Crystal  Symmetry  Case  Functional  Remark  Energy of formation [eV]  observed
rhombohedral SrBa3Si8  R32, #155  neutral barium self-interstitial (Ba_i), 24-atom cell, from the pure elements  PET-OMat-S (machine-learned potential)  -  3.23  -
vacancy-ordered double perovskite PtRb2Br6  Fm-3m, #225  neutral vacancy on the platinum sublattice (V_Pt), 36-atom cell, from the pure elements  MACE-MPA-0 (machine-learned potential)  -  3.98  -
monoclinic Ga2InAs3  Pm, #6  neutral arsenic-on-gallium antisite (As_Ga) (site 1 of 4), 24-atom cell, from the pure elements  r2SCAN meta-GGA  -  2.10  -
monoclinic AlGa3N4  Pm, #6  neutral aluminum-on-gallium antisite (Al_Ga) (site 1 of 3), 32-atom cell, from the pure elements  DFT (PBEsol)  -  -1.75  -
orthorhombic ZrO2  Pbcn, #60  neutral zirconium self-interstitial (Zr_i), 24-atom cell, Zr-rich  r2SCAN+rVV10  doubtful: it includes the strain energy of another functional's geometry  3.39  -
Ti  Fm-3m  neutral Ti vacancy, 27-atom cell, from the pure elements  DFT (PBEsol)  -  2.00  Ti (P63/mmc): vacancy formation energy = 1.27 eV
trigonal WTaTiN3  P3m1, #156  neutral tungsten-on-titanium antisite (W_Ti), 24-atom cell, from the pure elements  LAK  doubtful: it includes the strain energy of another functional's geometry  2.76  -
rhombohedral Ge3Si7  R3m, #160  neutral silicon-on-germanium antisite (Si_Ge) (next to 4 Ge), 40-atom cell, Si-rich  DFT (PBEsol)  -  0.03  -
trigonal ZnCuO2  P3m1, #156  neutral vacancy on the oxygen sublattice (V_O) (next to 3 Cu and 1 Zn), 36-atom cell, from the pure elements  MACE-MPA-0 (machine-learned potential)  -  1.59  -
trigonal VMoS3Se  P3m1, #156  neutral vacancy on the selenium sublattice (v_Se), 24-atom cell, from the pure elements  DFT-LDA  doubtful: it includes the strain energy of another functional's geometry  2.85  -
rhombohedral ZnCdSeTe  R3m, #160  neutral tellurium-on-selenium antisite (Te_Se), 28-atom cell, from the pure elements  DFT (PBEsol)  doubtful: it includes the strain energy of another functional's geometry  0.34  -
In3As2Sb  P3m1  neutral In-on-Sb antisite, 24-atom cell, from the pure elements  DFT (PBEsol)  doubtful  0.96  -
Ga3AlSb4  Pm  neutral Al-on-Ga antisite (site 2 of 6), 32-atom cell, from the pure elements  DFT-LDA  doubtful: it includes the strain energy of another functional's geometry  -0.09  -
monoclinic Ni2Pt2GeSi3  Pm, #6  neutral vacancy on the silicon sublattice (V_Si) (next to 4 Ni and 1 Pt), 32-atom cell, from the pure elements  MACE-MPA-0 (machine-learned potential)  -  1.36  -
orthorhombic GeSiO4  Cmmm, #65  neutral vacancy on the oxygen sublattice (V_O) (next to 2 Ge and 1 Si), 24-atom cell, from the pure elements  DFT (PBE)  doubtful: it includes the strain energy of another functional's geometry  4.38  -
monoclinic Al6NbTi  C2/m, #12  neutral vacancy on the aluminum sublattice (V_Al) (next to 8 Al, 3 Nb and 1 Ti), 24-atom cell, from the pure elements  DFT (PBEsol)  -  2.87  -